Computed values

LaSn2 (P-3m1) by PET-MAD-S 1.6 (machine-learned potential) (remark: doubtful: it relaxed to a cell whose proportions differ from the given one's by over 8%) => formation energy from the elements -0.64 eV per atom
Cu1 In5 S4 Se4 (P4̄2m, #111) by PET-OMat-S (machine-learned potential) => bulk modulus K 28 GPa
V-Mo compound V₃Mo₅ (Im3̄m, #229) by DFT-PBEsol (remark: without LO-TO splitting) => highest phonon wavenumber at q = 0 (without LO–TO splitting) 298 1/cm
magnesium cadmium tin sulfide Mg₂CdSnS₄ (R3m, #160) by DFT (r2SCAN) => frequency of the lowest Γ-point optical mode (negative values denote imaginary frequencies) 56.83 1/cm
ordered Cs₀.₅Rb₀.₅GeF₃ (Pm, #6) by PET-MAD-S 1.6 (machine-learned potential) (remark: without LO-TO splitting) => highest phonon wavenumber at q = 0 (without LO–TO splitting) 562 1/cm
barium lead telluride BaPbTe₂ (R3̄m, #166) by PET-MAD-S 1.6 (machine-learned potential) => volume 39.0 Å³ per atom
niobium tungsten ruthenium carbide NbW₂RuC₄ (Cmm2, #35) by DFT (r2SCAN) => mass density 12.10 g/cm^3, average distance from each atom to its closest neighbor 2.184 Å, a 5.638 Å, cell length b 5.847 Å, lattice parameter c 5.077 Å, mean Ru-site bond distance (CN = 6) 2.214 Å
Zr-Nb-Ru compound ZrNbRu (I4mm, #107) by DFT-PBEsol => bulk modulus K 190 GPa
yttrium indium selenide YInSe₂ (R3̄m, #166) by DFT (r2SCAN) => directionally averaged hole effective mass (harmonic mean) 0.231 mₑ
manganese phosphide Mn₂P (I4/mcm, #140) by DFT-PBEsol => bulk modulus K 267 GPa
cesium tin fluoride Cs₂SnF₆ (P3̄m1, #164) by DFT-PBEsol (remark: doubtful: two programs disagree under PBEsol; without LO-TO splitting) => highest phonon wavenumber at q = 0 (without LO–TO splitting) 535 1/cm
Zn2AsBr (P-4m2) by DFT-PBEsol => isotropic shear modulus μ (Hill approximation) 20.27 GPa, aggregate Young's modulus Y (VRH) 52.97 GPa, c11 94.31 GPa, c12 21.60 GPa, c13 33.62 GPa
Ag2TiInO4 (C2/m) by hybrid DFT (HSE06) (remark: not the ground state) => formation energy from the elements -1.53 eV per atom
ScMnPb (P63/mmc) by MACE-MPA-0 (machine-learned potential) => formation energy from the elements -0.09 eV per atom
ordered Sc₄ZrZn₀.₅Hg₀.₅ (I4/mmm, #139) by r2SCAN+SOC => formation energy from the elements -0.14 eV per atom
ordered Sc₀.₅In₀.₅N (P3m1, #156), P = 8 GPa by DFT (r2SCAN) => frequency of the lowest Γ-point optical mode (negative values denote imaginary frequencies) 134.1 1/cm, Tr(κL)/3 at 300 K 52.82 W m-1 K-1, κ_lat ⊥ c at 300 K 57.50 W m-1 K-1, κph ∥ c at 300 K 43.46 W m-1 K-1, directionally averaged lattice thermal conductivity at 300 K without isotope scattering 53.02 W m-1 K-1